Calculated properties

AlNbO₄ (aluminium niobate) [#115] by optB88-vdW => theoretical E_g 2.09 eV
Ta₃TiSi₈ [#21] by r2SCAN => density of states within about 0.4 eV of the Fermi energy 0.281 states/eV per atom
GaAs (gallium(III) arsenide), constrained to the AlAs lattice by PBE0@PBE => theoretical E_g 1.59 eV [lab value: unstrained GaAs (ZnS type, F-43m): band gap = 1.35 eV (298 K)]
Ti7NbN8 [C2/m], +2% uniaxial strain along [100], other dimensions held by PET-OMAD-S (machine-learned potential) => strain energy per atom 4.889 meV/atom, uniaxial stress (tension positive) 8.079 GPa
ZnHgI₄ [#115], +2.4% (001) biaxial strain, out-of-plane dimension fixed by PBE+D3(BJ) => strain energy per atom 5.123 meV/atom, direction-averaged in-plane stress σ_ip (positive for tension) 0.874 GPa
TiTe2, sheet by CHGNet 0.3.0 (machine-learned potential) => mean 2D Young's modulus 14.98 N/m
Ga₂AsSb [#160], constrained to the In₂AsSb lattice by PBEsol => avg. NN distance r_NN 2.668 Å, mean bond length between the Ga site and its 4 nearest neighbours 2.733 Å
La₂O₃ (lanthanum(III) oxide) [#164] by LDA => static ε_r 24.0 [lab value: static permittivity = 30 (approximate)]
SrGd₂Ag₈Ga₃ [#12] by PBE+U => mean atomic volume 21.3 Å^3/atom
PbO (lead monoxide), two-dimensional (2D) nanosheet by WC => EA 2.17 eV
ScVC₂ [#166], +0.75% (0001) biaxial strain by PBE => density of states within about 0.2 eV of the Fermi energy 0.223 states/eV per atom, average band velocity magnitude at E_F 3.950 10⁵ m/s, strain energy per atom 1.298 meV/atom, direction-averaged in-plane stress σ_ip (positive for tension) 3.245 GPa
NaAgPdH4 [I-4m2] by PBE => length of lattice vector a 5.157 Å, c-axis length 6.164 Å, D_calc 4.889 g/cm³, avg. NN distance r_NN 1.870 Å
Rb2CoTe2O6 [C2/m] by PBE+U => max. atomic spin moment m_s 2.740 μB
Zn₃S₂Se [#156], +3% (0001) biaxial strain by PBE => electron effective mass 0.13 mₑ
TiNiSi2 [P4/mmm], +3% biaxial strain in the (001) plane by PBEsol => lowest zone-center optical phonon frequency (negative if imaginary) 99.70 cm⁻¹
Pt₂GeSi [#26], +3% (001) biaxial strain by PBE => mean atomic volume 16.6 Å^3/atom
Ru₄GeSi [#187] by MACE-MPA-0 (machine-learned potential) (remark: without LO-TO splitting) => top zone-centre optical mode 309 cm⁻¹
MgZnNI [#160], at 12 GPa by r2SCAN+SOC => mean atomic volume 15.1 Å^3/atom
BeCd₄Se₂Te₃ [#8], ε_[001] = +1%, uniaxial by PBEsol+D3(BJ) => theoretical E_g 0.51 eV
BaCaHf₂O₆ [#123] by PBEsol => lowest zone-center optical phonon frequency (negative if imaginary) -148.6 cm⁻¹
orthorhombic nickel monosilicide [#62], -1.6% (010) biaxial strain by PBEsol => density of states within about 0.2 eV of the Fermi energy 0.239 states/eV per atom, direction-averaged in-plane stress σ_ip (positive for tension) -2.680 GPa
LaBi₂O₄Cl [#123] by PBE+U => hole conductivity effective mass (directional harmonic mean) 1.113 mₑ
ScYTa2O8 [C2] by PBEsol (remark: doubtful) => electron effective mass 1.40 mₑ
Sr₃ZrOsO₇ [#107] by PBEsol => total magnetic moment per atom 0.02 μB/atom